compound	system	method	remark	result
chlorine-passivated silicon (111) surface	reaction SiH4(g) + Cl* → H* + SiH3Cl(g) (exchange with a surface group; the two bonds swap partners) at a surface Si atom, surface supercell of 1.15 nm²	r2SCAN+rVV10	-	r(H-Si), bond formed, in the product geometry 1.49 Å
amorphous SiO₂ with 4.1×10¹⁴ OH/cm²	reaction C4H10O3P* + H2 → BuPO3H2 + H* at a full inhibitor layer of butylphosphonic acid (bound by BuPO3H2 + OH* → PC4H10O3* + H2O; 3.4 per nm²), supercell area of 1.45 nm²	r2SCAN+rVV10	one patch of a glass that a learned potential made; the slab has a lower form	d_H-Si (new bond, product state) 1.46 Å
Si(001)-(2×1):Cl with a single P atom directly beneath the reaction site	reaction SiH4(g) + Cl* → H* + SiH3Cl(g) (exchange with a surface group; the two bonds swap partners) at a surface Si atom, surface supercell of 2.36 nm²	r2SCAN+rVV10	-	r(H-Si), bond formed, in the product geometry 1.49 Å
otherwise clean pseudomorphic Si₀.₅Ge₀.₅(001)-2×1 on Si (−2.0% in-plane strain)	reaction SiH2Cl* → SiHCl* + H* (decomposition of an adsorbed fragment; the group's H moves to a surface Si atom that is two bonds from its site, and its Si atom bonds to a surface Ge atom that is two bonds from its site) at the two atoms of one dimer (Si-SiH2Cl and Si-Cl), surface supercell of 2.36 nm²	r2SCAN+rVV10	a state with two lone dangling bonds may have a lower, spin-polarized form; one random arrangement of the alloy	r(H-Si), bond formed, in the product geometry 1.49 Å; r(Si-Ge), bond formed, in the product geometry 2.45 Å
otherwise clean Si(001)-(2×1) with one C substituent in the nearest equivalent top site unbonded to the site	reaction SiH2Cl* → SiHCl* + H* (decomposition of an adsorbed fragment; the group's H moves to a surface Si atom that is three or more bonds from its site, and its Si atom bonds to a surface C atom that is two bonds from its site) at the two atoms of one dimer (Si-SiH2Cl and Si-Cl), surface supercell of 2.36 nm²	r2SCAN+rVV10	the reference surface relaxed to a lower form	r(H-Si), bond formed, in the product geometry 1.49 Å; r(Si-C), bond formed, in the product geometry 1.92 Å